{"compound": "Ag₃AsO₄", "space_group": "P4̄3n", "system": "Cu(As) center, site fraction 1/4", "method": "PBEsol+DMFT", "largest lasting moment of a d shell in the paramagnet [μB]": 0.554, "largest instantaneous moment of a d shell [μB]": 0.930}
{"compound": "sillimanite (Al₂O₅Si)", "system": "Cr(Al) center (6-fold site), site fraction 1/8", "method": "PBEsol+DMFT", "largest lasting moment of a d shell in the paramagnet [μB]": 2.940, "largest instantaneous moment of a d shell [μB]": 3.069}
{"compound": "InLu₂Ni₂", "system": "(100) surface slab, thickness ~7 Å, La replacing the outermost Lu atoms", "method": "PBEsol+DMFT", "largest lasting moment of a d shell in the paramagnet [μB]": 0.039, "largest instantaneous moment of a d shell [μB]": 1.013, "mass enhancement of the quasiparticles": 1.099}
{"compound": "NbS₈V₂W", "space_group": "Pmm2", "system": "neutral Va(S) center (next to 2 Nb and 1 V), 24-atom supercell", "method": "PBEsol+DMFT", "largest lasting moment of a d shell in the paramagnet [μB]": 0.390, "largest instantaneous moment of a d shell [μB]": 1.846}
{"compound": "Ca₂FeO₆Pb", "space_group": "P2₁/c", "system": "Na(Ca) center, site fraction 1/8", "method": "PBEsol+DMFT", "remark": "not the ground state", "largest lasting moment of a d shell in the paramagnet [μB]": 3.775, "largest instantaneous moment of a d shell [μB]": 3.910}
{"compound": "NiRhSb₂Sr", "space_group": "P4/nmm", "system": "(100) facet, 4.5 Å slab", "method": "PBEsol+DMFT", "largest lasting moment of a d shell in the paramagnet [μB]": 0.109, "largest instantaneous moment of a d shell [μB]": 1.113, "mass enhancement of the quasiparticles": 1.200}
{"compound": "Ba4GaFeSe2", "space_group": "Pm", "method": "PBEsol+DMFT", "largest lasting moment of a d shell in the paramagnet [μB]": 2.388, "largest instantaneous moment of a d shell [μB]": 2.574}
{"compound": "CuMoO₄-III", "system": "Pd(Cu) center, site fraction 1/4", "method": "PBEsol+DMFT", "remark": "not the ground state", "largest lasting moment of a d shell in the paramagnet [μB]": 0.866, "largest instantaneous moment of a d shell [μB]": 1.537}
{"compound": "RuV₂", "space_group": "P3̄m1", "system": "(112̄0) facet, 10.3 Å slab", "method": "PBEsol+DMFT", "largest lasting moment of a d shell in the paramagnet [μB]": 0.443, "largest instantaneous moment of a d shell [μB]": 2.011, "mass enhancement of the quasiparticles": 1.338}
{"compound": "GeInNi", "space_group": "F4̄3m", "system": "neutral Vac(In) center, 24-atom supercell", "method": "PBEsol+DMFT", "largest lasting moment of a d shell in the paramagnet [μB]": 0.045, "largest instantaneous moment of a d shell [μB]": 0.973}
{"compound": "CoRh₃Ru₃", "space_group": "R3m", "method": "PBEsol+DMFT", "largest lasting moment of a d shell in the paramagnet [μB]": 0.952, "largest instantaneous moment of a d shell [μB]": 1.714, "mass enhancement of the quasiparticles": 1.611}
{"compound": "MoSTe", "space_group": "P6̄m2", "system": "Bi(Te) center, site fraction 1/8", "method": "PBEsol+DMFT", "largest lasting moment of a d shell in the paramagnet [μB]": 0.137, "largest instantaneous moment of a d shell [μB]": 1.782}